tetragonal lanthanum scandium platinum germanide La2ScPt3Ge4 (P-4m2) was studied in r2SCAN, where its imaginary dielectric function ε2 (interband only) at 3 eV equals 12 and its imaginary dielectric function ε2 (interband only) at 5 eV equals 8.6.

Within r2SCAN, orthorhombic TaRu6Ga5 intermetallic (Cmmm) is found to have an imaginary dielectric function ε2 (interband only) at 0.5 eV of 54, an imaginary dielectric function ε2 (interband only) at 0.75 eV of 25, an imaginary dielectric function ε2 (interband only) at 1 eV of 15, an imaginary dielectric function ε2 (interband only) at 1.25 eV of 9.7, an imaginary dielectric function ε2 (interband only) at 1.5 eV of 8.8 and an imaginary dielectric function ε2 (interband only) at 2 eV of 11.

orthorhombic ScRhAgAu intermetallic (Pmmm) was studied in r2SCAN, where its imaginary dielectric function ε2 (interband only) at 3 eV equals 18 and its imaginary dielectric function ε2 (interband only) at 5 eV equals 5.9.

hexagonal scandium zirconium iron antimonide Sc3Zr3FeSb2 (P-62m) was studied in r2SCAN, where its imaginary dielectric function ε2 (interband only) at 0.5 eV equals 54, its imaginary dielectric function ε2 (interband only) at 0.75 eV equals 43, its imaginary dielectric function ε2 (interband only) at 1 eV equals 38, its imaginary dielectric function ε2 (interband only) at 1.25 eV equals 26, its imaginary dielectric function ε2 (interband only) at 1.5 eV equals 24 and its imaginary dielectric function ε2 (interband only) at 2 eV equals 18.

Within r2SCAN, rhombohedral La2RuAl3 intermetallic (R-3m) is found to have an imaginary dielectric function ε2 (interband only) at 0.5 eV of 49, an imaginary dielectric function ε2 (interband only) at 0.75 eV of 50, an imaginary dielectric function ε2 (interband only) at 1 eV of 55, an imaginary dielectric function ε2 (interband only) at 1.25 eV of 37, an imaginary dielectric function ε2 (interband only) at 1.5 eV of 31 and an imaginary dielectric function ε2 (interband only) at 2 eV of 24.

rhombohedral Sr2Rh3Sn intermetallic (R-3m) was studied in r2SCAN, where its imaginary dielectric function ε2 (interband only) at 3 eV equals 7.5 and its imaginary dielectric function ε2 (interband only) at 5 eV equals 6.5.

Within r2SCAN, YZrNi8B2 (P6/mmm) is found to have an imaginary dielectric function ε2 (interband only) at 3 eV of 9.8 and an imaginary dielectric function ε2 (interband only) at 5 eV of 7.4.

orthorhombic ScHfZn3 intermetallic (Cmcm) was studied in r2SCAN, where its imaginary dielectric function ε2 (interband only) at 0.5 eV equals 81, its imaginary dielectric function ε2 (interband only) at 0.75 eV equals 56, its imaginary dielectric function ε2 (interband only) at 1 eV equals 33, its imaginary dielectric function ε2 (interband only) at 1.25 eV equals 17, its imaginary dielectric function ε2 (interband only) at 1.5 eV equals 17 and its imaginary dielectric function ε2 (interband only) at 2 eV equals 12.

tetragonal LaY3Al4 intermetallic (P4/mmm) was studied in r2SCAN, where its imaginary dielectric function ε2 (interband only) at 3 eV equals 15 and its imaginary dielectric function ε2 (interband only) at 5 eV equals 3.5.

Within r2SCAN, BaMgPdGe2 (I-4m2) is found to have an imaginary dielectric function ε2 (interband only) at 3 eV of 9.1 and an imaginary dielectric function ε2 (interband only) at 5 eV of 8.3.

monoclinic Mg6GaAl2 intermetallic (C2/c) was studied in r2SCAN, where its imaginary dielectric function ε2 (interband only) at 0.5 eV equals 171, its imaginary dielectric function ε2 (interband only) at 0.75 eV equals 124, its imaginary dielectric function ε2 (interband only) at 1 eV equals 86, its imaginary dielectric function ε2 (interband only) at 1.25 eV equals 55, its imaginary dielectric function ε2 (interband only) at 1.5 eV equals 40 and its imaginary dielectric function ε2 (interband only) at 2 eV equals 20.

tetragonal V2Ru3Zn intermetallic (P4/mmm) was studied in r2SCAN, where its imaginary dielectric function ε2 (interband only) at 0.5 eV equals 19, its imaginary dielectric function ε2 (interband only) at 0.75 eV equals 35, its imaginary dielectric function ε2 (interband only) at 1 eV equals 39, its imaginary dielectric function ε2 (interband only) at 1.25 eV equals 41, its imaginary dielectric function ε2 (interband only) at 1.5 eV equals 34 and its imaginary dielectric function ε2 (interband only) at 2 eV equals 56.

monoclinic Ti5Nb2Mo5 intermetallic (C2/m) was studied in r2SCAN, where its imaginary dielectric function ε2 (interband only) at 3 eV equals 21 and its imaginary dielectric function ε2 (interband only) at 5 eV equals 14.

Within r2SCAN, orthorhombic SrCuSn3 intermetallic (Cmcm) is found to have an imaginary dielectric function ε2 (interband only) at 3 eV of 13 and an imaginary dielectric function ε2 (interband only) at 5 eV of 6.7.

Within r2SCAN+rVV10, monoclinic yttrium scandium indium telluride YScIn2Te4 (P2/m) is found to have an imaginary dielectric function ε2 (interband only) at 0.5 eV of 0.07, an imaginary dielectric function ε2 (interband only) at 0.75 eV of 0.16, an imaginary dielectric function ε2 (interband only) at 1 eV of 0.46, an imaginary dielectric function ε2 (interband only) at 1.25 eV of 1.3, an imaginary dielectric function ε2 (interband only) at 1.5 eV of 3.4 and an imaginary dielectric function ε2 (interband only) at 2 eV of 5.6.

Within r2SCAN, orthorhombic Sr3Ga4 intermetallic (Immm) is found to have an imaginary dielectric function ε2 (interband only) at 0.5 eV of 23, an imaginary dielectric function ε2 (interband only) at 0.75 eV of 24, an imaginary dielectric function ε2 (interband only) at 1 eV of 16, an imaginary dielectric function ε2 (interband only) at 1.25 eV of 15, an imaginary dielectric function ε2 (interband only) at 1.5 eV of 18 and an imaginary dielectric function ε2 (interband only) at 2 eV of 14.

Within r2SCAN, monoclinic Zr3Au2Ga4 intermetallic (C2/m) is found to have an imaginary dielectric function ε2 (interband only) at 3 eV of 17 and an imaginary dielectric function ε2 (interband only) at 5 eV of 11.

Within r2SCAN, orthorhombic lanthanum ruthenium carbide La2RuC4 (Ibam) is found to have an imaginary dielectric function ε2 (interband only) at 0.5 eV of 17, an imaginary dielectric function ε2 (interband only) at 0.75 eV of 24, an imaginary dielectric function ε2 (interband only) at 1 eV of 20, an imaginary dielectric function ε2 (interband only) at 1.25 eV of 15, an imaginary dielectric function ε2 (interband only) at 1.5 eV of 13 and an imaginary dielectric function ε2 (interband only) at 2 eV of 13.

Within r2SCAN, tetragonal SrAgTe2S4 (I-42m) is found to have an imaginary dielectric function ε2 (interband only) at 0.5 eV of 44, an imaginary dielectric function ε2 (interband only) at 0.75 eV of 40, an imaginary dielectric function ε2 (interband only) at 1 eV of 48, an imaginary dielectric function ε2 (interband only) at 1.25 eV of 29, an imaginary dielectric function ε2 (interband only) at 1.5 eV of 17 and an imaginary dielectric function ε2 (interband only) at 2 eV of 9.8.

Within r2SCAN, rhombohedral Hf8Zr3 intermetallic (R-3m) is found to have an imaginary dielectric function ε2 (interband only) at 0.5 eV of 17, an imaginary dielectric function ε2 (interband only) at 0.75 eV of 22, an imaginary dielectric function ε2 (interband only) at 1 eV of 31, an imaginary dielectric function ε2 (interband only) at 1.25 eV of 29, an imaginary dielectric function ε2 (interband only) at 1.5 eV of 23 and an imaginary dielectric function ε2 (interband only) at 2 eV of 14.

Within r2SCAN, tetragonal SrZn2Al6 intermetallic (P4/mmm) is found to have an imaginary dielectric function ε2 (interband only) at 0.5 eV of 76, an imaginary dielectric function ε2 (interband only) at 0.75 eV of 56, an imaginary dielectric function ε2 (interband only) at 1 eV of 43, an imaginary dielectric function ε2 (interband only) at 1.25 eV of 36, an imaginary dielectric function ε2 (interband only) at 1.5 eV of 48 and an imaginary dielectric function ε2 (interband only) at 2 eV of 42.

orthorhombic CaCu4Ga intermetallic (Cmmm) was studied in r2SCAN, where its imaginary dielectric function ε2 (interband only) at 0.5 eV equals 54, its imaginary dielectric function ε2 (interband only) at 0.75 eV equals 38, its imaginary dielectric function ε2 (interband only) at 1 eV equals 17, its imaginary dielectric function ε2 (interband only) at 1.25 eV equals 14, its imaginary dielectric function ε2 (interband only) at 1.5 eV equals 12 and its imaginary dielectric function ε2 (interband only) at 2 eV equals 6.5.

orthorhombic LaCu4Ga intermetallic (Cmmm) was studied in r2SCAN, where its imaginary dielectric function ε2 (interband only) at 3 eV equals 9.4 and its imaginary dielectric function ε2 (interband only) at 5 eV equals 7.6.

orthorhombic InGa2Sn intermetallic (Cmcm) was studied in r2SCAN, where its imaginary dielectric function ε2 (interband only) at 3 eV equals 7.9 and its imaginary dielectric function ε2 (interband only) at 5 eV equals 1.8.

CaPt2Sn2 (P4/nmm) was studied in r2SCAN, where its imaginary dielectric function ε2 (interband only) at 3 eV equals 5.5 and its imaginary dielectric function ε2 (interband only) at 5 eV equals 6.6.

Within r2SCAN, tetragonal LaRhAgGa2 intermetallic (P4/nmm) is found to have an imaginary dielectric function ε2 (interband only) at 3 eV of 9.6 and an imaginary dielectric function ε2 (interband only) at 5 eV of 6.3.

tetragonal La3ScMg4 intermetallic (P4/mmm) was studied in r2SCAN, where its imaginary dielectric function ε2 (interband only) at 3 eV equals 8.8 and its imaginary dielectric function ε2 (interband only) at 5 eV equals 4.3.

tetragonal ErAu4 intermetallic (I4/m) was studied in r2SCAN, where its imaginary dielectric function ε2 (interband only) at 3 eV equals 10 and its imaginary dielectric function ε2 (interband only) at 5 eV equals 7.7.

orthorhombic Y3Ga2Sn2 intermetallic (Immm) was studied in r2SCAN, where its imaginary dielectric function ε2 (interband only) at 0.5 eV equals 34, its imaginary dielectric function ε2 (interband only) at 0.75 eV equals 17, its imaginary dielectric function ε2 (interband only) at 1 eV equals 12, its imaginary dielectric function ε2 (interband only) at 1.25 eV equals 11, its imaginary dielectric function ε2 (interband only) at 1.5 eV equals 15 and its imaginary dielectric function ε2 (interband only) at 2 eV equals 22.

ScAgAs2 (P4/nmm) was studied in r2SCAN, where its imaginary dielectric function ε2 (interband only) at 3 eV equals 15 and its imaginary dielectric function ε2 (interband only) at 5 eV equals 7.4.

Within r2SCAN, orthorhombic magnesium zirconium nitride MgZr2N3 (Pnma) is found to have an imaginary dielectric function ε2 (interband only) at 0.5 eV of 15, an imaginary dielectric function ε2 (interband only) at 0.75 eV of 10, an imaginary dielectric function ε2 (interband only) at 1 eV of 9.4, an imaginary dielectric function ε2 (interband only) at 1.25 eV of 5.4, an imaginary dielectric function ε2 (interband only) at 1.5 eV of 3.2 and an imaginary dielectric function ε2 (interband only) at 2 eV of 1.7.

Within r2SCAN, tetragonal MoPd2Au intermetallic (P4/mmm) is found to have an imaginary dielectric function ε2 (interband only) at 3 eV of 20 and an imaginary dielectric function ε2 (interband only) at 5 eV of 6.5.